Calculated properties

- CF2 adsorbed on GaN(0001), with OH on three in four of the top Ga atoms and H2O on the rest, coverage 0.95 per nm², intact: r²SCAN+rVV10 (remark: not checked against measurements; the slab has an unscreened polarization field; the surface is metastable, as it has a lower form; at best metastable, as a reacted form is lower in r2SCAN+rVV10) energy of adsorption, negative when adsorption is favorable -0.72 eV
- atomic S adsorbed on fluorinated α-Al2O3(0001), with 15.3 bridging F per nm², coverage 0.73 per nm²: r²SCAN+rVV10 (remark: not checked against measurements) energy of adsorption, negative when adsorption is favorable -0.13 eV
- HCl adsorbed on hydroxylated monoclinic HfO2(-111), with 2.3 terminal OH and 2.3 bridging OH per nm², coverage 0.76 per nm², intact: RPBE-D3//r²SCAN+rVV10 (remark: not checked against measurements; at best metastable, as a reacted form is lower in r2SCAN+rVV10) energy of adsorption, negative when adsorption is favorable -0.47 eV
- AlCpCl2 adsorbed on Al-terminated RuAl(100): optB88-vdW//rev-vdW-DF2 (remark: the same calculation in rev-vdW-DF2 missed its lab check) E_ad (negative = bound) -2.57 eV, reaction energy to form it from solid aluminum and gaseous CH4, HCl and H2 0.85 eV